Computed values

Calculations on perovskite SrTiO3 with 1 La for Sr and 1 Sc for Ti in 8 formula units (one quasi-random cell, stress-free) with HSE06 on r2SCAN+rVV10 geometries (remark: not checked against measurements) yield an excess energy over a mechanical mixture of 0.875 perovskite SrTiO3 and 0.125 perovskite LaScO3 of 25.5 meV per formula unit.